Computed values

Crystal  Symmetry  Case  Functional  Electronic DOS in a window of about ±0.4 eV centered on the Fermi energy [states/eV per atom]
CoNiSi4  P4/mmm  neutral Ni-on-Co antisite, 24-atom cell  DFT-PBE  0.172
Pt4GeSi3  Pm  -  r2SCAN+rVV10  0.238
LaPd<sub>2</sub>Ge<sub>2</sub>  No. 139  -  r2SCAN+D3(BJ)  0.535
Mo2TiWTe8  Pmm2, #25  neutral antisite Ti on the Mo sublattice (site 1 of 2), periodic cell with 24 atoms  rev-vdW-DF2  0.656